Computed values

| crystal | system | functional | shortest nonbonded distance from adsorbate H to surface H [Å] |
|---|---|---|---|
| Ta(NtBu)(NEt2)3 adsorbed on Si(111), with one CH3 on each top Si atom | molecularly adsorbed at 0.65 per nm² | r2SCAN+rVV10 | 2.24 |